Computed values

Task: estimate the r²SCAN-D4/SMD//B3LYP-D4 result for the wet-etch step in which aqueous F⁻ breaks the Ti-N bond of Ti(OH)3-NHTi(OH)3 (a surface cluster model of surface-oxidized titanium nitride) (3 further explicit waters, etchant at 1 mol/L, a path on which the metal first binds the new group) (remark: this method missed its lab check; the metal has fewer neighbors than in many solids, so may react far more easily than its film; the metal may hold too few waters; ωB97M-V's barriers on metals are below measured ones; forms with a further bridge, which can be much lower, were left out).
Answer: maximum Gibbs energy rise from the reactants or any minimum to a later transition state at 25 °C 20.7 kJ/mol and log10(k_Eyring/s⁻¹) per bond at 25 °C with 1 mol/L etchant 9.2

Task: estimate the r²SCAN+rVV10 result for the band of the antisymmetric Si-N stretch of NH bonded to two Si (2 modes per cell) at the reacting site before the step N-H* + MoCl5 → N-MoCl4* + HCl on β-Si3N4(0001) with 6.0 NH2 and 6.0 NH per nm² (1.5 nm² cell) (remark: not checked against measurements; less sure, as it couples to atoms that were held).
Answer: IR intensity per cell with the field normal to the surface 6.7 km/mol

Task: estimate the HSE06 hybrid DFT result for the S(O)-S(O) complex in β-Ga2O3 (C2/m, No. 12) (charge +1, spin 1/2, on the O site with 3 Ga at a mean 1.91 Å and the O site with 3 Ga at a mean 1.91 Å, about Ci symmetry, nucleus: S with 3 Ga at 2.22 to 2.36 Å and 1 S at 2.44 Å, part of the defect and with the most spin, mean of 2 alike) (remark: this charge is never the stable one; the isotropic part lacks core polarization).
Answer: smallest-magnitude principal component of A(³³S) 77.3 MHz, ³³S principal hyperfine coupling constant of intermediate magnitude 79.2 MHz and sulfur-33 hyperfine interaction principal value of greatest magnitude 191 MHz

Q: What does HSE06 on r²SCAN geometries give for a Ga atom (neighbours O at 1.91, 1.95, 1.97, 1.97, 1.99 and 2.32 Å; nearest metal Ga at 2.80 Å; 2.36 Å from the defect) at interstitial H (charge +1; as a hydroxyl; nearest metals Ga at 2.3 Å, Ga at 2.4 Å, Ga at 2.7 Å, Ga at 2.9 Å and Ga at 3.1 Å) in amorphous gallium-zinc oxide (5:1 Ga:Zn) (remark: such values missed their lab check; a learned potential made the glass)?
A: The ⁷¹Ga QCC (C_Q) is 11.3 MHz and the asymmetry parameter of the nuclear quadrupole interaction is 0.05.

Q: What does r2SCAN meta-GGA give for a vacancy of O next to a vacancy of O in HfZrO4 (Pc) (on the O site with 2 Hf + 2 Zr neighbours at a mean 2.19 Å and the O site with 2 Hf + 2 Zr neighbours at a mean 2.19 Å, net spin 0 μB at charge 0 and 1 μB at charge -1, in a metastable form at charge 0) (remark: one charge is never the lowest (negative U); from an extrapolated curve; such barriers missed their lab check, and real ones can be far lower)?
A: The classical barrier to electron trapping by the defect in charge state 0, from configuration-coordinate curves is 0.03 eV and the Marcus barrier for conduction-band electron capture by the 0 charge state is 0.03 eV.

Q: What does r²SCAN ΔSCF on r²SCAN+rVV10 geometries give for an O atom (in C9H21O3Ti; bonded to C and Ti; one of 2 alike) of reacted Ti(OiPr)4 (split into C9H21O3Ti (on Mo and O) and C3H7O (on Mo)) on Mo(110) with half a monolayer of O adsorbed at three-fold hollows in a (2×1) pattern (coverage 0.55 per nm²) (remark: not checked against measurements; other products may be lower)?
A: The core-level O 1s binding-energy shift (relative to O bonded to C and Ti in gaseous Ti(OiPr)4, after adding the adsorbate-free surface's work function) is -0.31 eV, the initial-state part of the O 1s shift (relative to O bonded to C and Ti in gaseous Ti(OiPr)4, after adding the adsorbate-free surface's work function) is 1.54 eV and the final-state (screening) part of the O 1s shift (relative to O bonded to C and Ti in gaseous Ti(OiPr)4, after adding the adsorbate-free surface's work function) is -1.85 eV.

Q: What does r2SCAN meta-GGA give for an In atom (bonded to 6 O and 1 H; to 6 O without the defect; 1.93 Å from the defect) at interstitial H (charge -1; as H on metal; nearest metals In at 1.8 Å, In at 1.9 Å, In at 2.9 Å, In at 3.2 Å and In at 3.3 Å) in amorphous indium-gallium oxide (3:1 In:Ga) (remark: not checked against measurements; a learned potential made the glass; usually not the lowest form at this charge; without the cell's charged background, about 0.2 eV higher per unit of positive charge; with the core hole its sign may differ)?
A: The initial-state In 1s core-level binding energy shift relative to the In average in the defect-free film is -0.30 eV and the initial-state In 1s core-level binding energy shift relative to the same atom in the defect-free structure is -0.01 eV.

Q: What does RPBE ΔSCF on r²SCAN+rVV10 geometries give for a surface Co atom (bonded to 9 Co, and to Cl of the adsorbate; 0.1 Å above the adsorbate-free surface's top heavy atom; one of 6 alike) beside the adsorbed product of the step SiH2Cl* → SiH2* + Cl* (earlier: SiH2Cl2 dissociates at its bond to Cl) on pristine Co(0001) (coverage 1.19 per nm²) (remark: its lab check passed, but had no case like this; the product may have lower forms; about the mean of a spin-split line)?
A: The Co 2p3/2 CLS relative to the substrate component is -0.17 eV.

Q: What does RPBE on r²SCAN geometries give for V migration by the vacancy mechanism in Mo2C (Pbcn) (on Mo's site, paired with a vacancy of Mo, axes a < c < b) (remark: not checked against measurements; a structure wasn't relaxed in its final electronic state; activation energies built on it missed their lab check)?
A: The energy barrier for migration parallel to [001] is 2.52 eV, the in-plane (010) migration barrier, upper bound is 2.55 eV, the upper bound on the migration barrier for three-dimensional diffusion is 2.61 eV and the highest saddle-point energy for solute jumps, relative to the most stable solute–vacancy pair is 2.36 eV.

Task: estimate the RPBE on r²SCAN+rVV10 geometries result for an MFM capacitor at 0 V (ferroelectric: Pca21 Hf0.5Zr0.5O2 (111), both electrodes: Ir (111)) (6 cation planes thick, ordered alloy, fcc Ir strained to fit the film, abrupt single-domain model, polarization counted from cubic fluorite, polarized from bottom to top, with one O vacancy just above cation plane 4 from the bottom (by its place in the cubic fluorite), on a site that is threefold in the bulk, one per 45 Å², neutral cell) (remark: not checked against measurements; includes a local reversal of the film's polarization; the defect may be spread over several sites; includes a change in the film far from the defect; includes a slide or shear of the stack).
Answer: defect formation energy of the vacancy (chemical potential from O2 at 0 K, no correction applied) 3.64 eV

Q: What does harmonic transition-state theory on rev-vdW-DF2 give for the reaction CH3OH* → CH3* + OH* on Ir(211) precovered with 1.6 hfac per nm² (1.82 nm² cell, hfac: hexafluoroacetylacetonate) (remark: this method missed its lab check on clean surfaces' barriers)?
A: The base-10 logarithm of the forward reaction rate constant in s⁻¹ at 200 °C is -2.8, the base-10 logarithm of the forward reaction rate constant in s⁻¹ at 300 °C is 0.1, the base-10 logarithm of the forward reaction rate constant in s⁻¹ at 400 °C is 2.1 and the log₁₀(k_−1/s⁻¹), reverse step, per site with θ = 1 for each reacting adsorbate, T = 300 °C is -5.8.

Q: What does PBEsol on HSE06 geometries give for Si on Hf's site next to Ti on Hf's site in monoclinic HfO2 (P21/c) (charge -1, spin 1/2, about C1 symmetry, nucleus: Hf with 7 O at 2.05 to 2.25 Å, 3.33 Å from the atom with the most spin) (remark: hardly checked against measurements for such a metal; the isotropic part lacks core polarization)?
A: The isotropic component of the ¹⁷⁷Hf hyperfine tensor is 12.1 MHz and the ¹⁷⁷Hf anisotropic hyperfine parameter b (A∥ = a + 2b) is -0.39 MHz.

Q: What does harmonic transition-state theory on RPBE//rev-vdW-DF2 give for the reaction TiCpCl3* + SiI3* → TiCpCl2* + SiClI3* on Si-terminated C49-TiSi2(021) (axes a < c < b) (remark: the surface itself rearranges; only an estimate, as no saddle converged; further bonds break past the saddle)?
A: The log₁₀(k_−1/s⁻¹), reverse step, per site with θ = 1 for each reacting adsorbate, T = 300 °C is 1.1.

Task: estimate the r²SCAN+rVV10 result for layered hexagonal (held flat) GaN with As on 4.17% of the anion sites (stress-free, Ga48N46As2 cell) (remark: not checked against measurements).
Answer: relative energy with respect to the wurtzite phase 515.8 meV per formula unit

Q: What does RPBE give for a onefold-coordinated O atom bonded to a single Al near the interface of amorphous Al2O3 on monolayer WSe2 (1.1 Å into the amorphous Al2O3 from interface 2, total charge 0, reaction: O-H → bare O + H on a nearby anion) (remark: one path at one site in one model; not checked against measurements)?
A: The energy of the initial state relative to the neutral passivated site alone is 0.24 eV, the energy of the transition state relative to the neutral passivated site alone is 1.05 eV and the energy of the final state relative to the neutral passivated site alone is 0.94 eV.

Task: estimate the PBEsol ΔSCF on r²SCAN geometries result for a Ti atom (bonded to 5 N at 2.00 to 2.13 Å and 1 F at 2.17 Å; bonded to the added F; 4.1 Å into the electrode from the electrode's other outer plane) at interstitial F (2.3 Å into the electrode from the electrode's outer plane) in a stack of sandwich of non-crystalline HfO2 between TiN(001) slabs (oxygen content raised by 5.2 atoms per nm²) (remark: atoms' shifts narrowly missed their lab check; one small model of the interface; the stack has a lower, rebuilt form; includes a wider rearrangement of the stack; atoms move off their sites; a lower structure may be missing).
Answer: Ti 2p BE shift vs. the same atom without the defect -0.09 eV, initial-state part of the defect-induced Ti 2p BE shift (same atom, with vs. without the defect) -0.07 eV and core-hole screening contribution to the Ti 2p shift with respect to the same atom in the absence of the defect -0.02 eV

Task: estimate the HISS result for interstitial H near the interface of SiO2 on GaN(1-100) (4.6 Å into the amorphous SiO2 from interface 1, bonded to 1 O at charge +1, bonded to 1 Si at charge -1) (remark: one site in one model; one charge is only metastable; its depth differs with its charge; the same calculation in HSE06 missed its lab check).
Answer: ε(+1/0) − E_VBM, GaN 4.88 eV

Task: estimate the transition-state theory on RPBE with PBEsol's prefactor result for an isolated Co adatom at the A-type step (square microfacet) of Pd(111) (remark: the same calculation in r2SCAN+rVV10 missed its lab check on barriers; the adatom is metastable, as it's lower once it enters or rearranges the surface; the slab's magnetism may be an artefact).
Answer: rate constant k(25 °C) per path for descent of the step by hopping 4500 s⁻¹, rate constant k(100 °C) per path for descent of the step by hopping 270000 s⁻¹, rate constant k(250 °C) per path for descent of the step by hopping 2.8e+07 s⁻¹ and rate constant k(400 °C) per path for descent of the step by hopping 3.8e+08 s⁻¹

Q: What does HSE06 hybrid DFT give for a vanadium dopant on a B site in c-BN (charge +1, spin 1/2, about D2d symmetry, nucleus: B with 4 N at 1.56 to 1.57 Å, 3.62 Å from the atom with the most spin, mean of 4 alike) (remark: in a test radical the isotropic part was over 25% off the all-electron value)?
A: The A(¹¹B) principal value (smallest in magnitude) is -0.40 MHz, the intermediate-magnitude principal value of the ¹¹B hyperfine tensor is -0.43 MHz, the ¹¹B hyperfine tensor eigenvalue of largest magnitude is 1.39 MHz and the core-polarization contribution to the ¹¹B isotropic hyperfine coupling constant is 0.00 MHz.

Task: estimate the collision-limit rate theory on PBE0-D3(BJ)//ωB97X-D3(BJ) result for the gas-phase reaction Ti(NH2)2F2 + NH3 → Ti(NH2)3F + HF (remark: the same calculation in ωB97M-V missed its lab check on rates; no saddle was found, and the real rate may be far lower).
Answer: decadic logarithm of an upper limit on the reaction rate constant in cm³ per molecule per second at 100 °C in the high-pressure limit -24.2, decadic logarithm of an upper limit on the reaction rate constant in cm³ per molecule per second at 200 °C in the high-pressure limit -21.1, decadic logarithm of an upper limit on the reaction rate constant in cm³ per molecule per second at 300 °C in the high-pressure limit -19.0 and decadic logarithm of an upper limit on the reaction rate constant in cm³ per molecule per second at 400 °C in the high-pressure limit -17.5

Task: estimate the binary-encounter-Bethe (BEB) theory on G0W0 levels//ωB97X-D3(BJ) result for gaseous ZrH(iPr)3 (name: hydridotriisopropylzirconium) (remark: not checked against measurements).
Answer: maximum total electron ionization cross section σ_max 34.4 Å² and electron energy at the ionization cross section maximum 68 eV

Task: estimate the r2SCAN meta-GGA result for an O atom (bonded to 1 In and 2 Ga; 3.59 Å from the defect) at an O vacancy (charge 0; the missing O was bonded to 2 In and 1 Ga; nearest metals In at 1.6 Å, Ga at 1.8 Å, In at 2.7 Å, Ga at 3.0 Å and Ga at 3.3 Å) in amorphous indium-gallium oxide (1:2 In:Ga) (remark: not checked against measurements; a learned potential made the glass; with the core hole its sign may differ).
Answer: initial-state O 1s core-level binding energy shift relative to the O average in the defect-free film 0.45 eV and initial-state O 1s core-level binding energy shift relative to the same atom in the defect-free structure -0.12 eV

Q: What does r2SCAN meta-GGA give for an ordered alloy with Be on 1 of 16 Ge sites in Ge (Fd-3m) (neutral Ge15Be cell of symmetry F-43m, in shear on (111) along [11-2], other stresses relaxed)?
A: The shear-induced dilatation at 1.4% shear strain is 0.0 %, the shear-induced dilatation at 3.5% shear strain is -0.1 %, the shear-induced dilatation at 7% shear strain is -0.1 %, the shear-induced dilatation at 10.5% shear strain is -0.2 %, the shear-induced dilatation at 14% shear strain is -0.4 % and the shear-induced dilatation at 17.5% shear strain is -0.6 %.

Task: estimate the r2SCAN meta-GGA result for the N(O)-Al(Sn) complex in rutile O2Sn (P4_2/mnm, No. 136) (charge +4, C1 symmetry, local vibrational mode: the 4th highest of 6 found about its light atoms) (remark: the defect has a further local mode, which wasn't calculated).
Answer: mode kinetic energy fraction on O at 1.27 Å from the defect's N 0.42, mode kinetic energy fraction on O at 1.26 Å from the defect's N 0.42 and fraction of the mode's kinetic energy localized on the defect's N atom 0.15